Crystal & Case & Functional & Remark & log10 of the reactive uptake coefficient at 300 °C, excluding site blocking by the layer \\
\hline
CH$_{3}$OH* → CH$_{3}$O* + H* on Ru(0001) with 1.3 2,4-dimethylpentadienyl ligands per nm² preadsorbed & 1.59 nm² cell, dmpd: 2,4-dimethylpentadienyl & harmonic transition-state theory on r2SCAN+rVV10//rev-vdW-DF2 & the same calculation in rev-vdW-DF2 missed its lab check on clean surfaces' barriers; any barrier to entering the layer is left out & -1.0 \\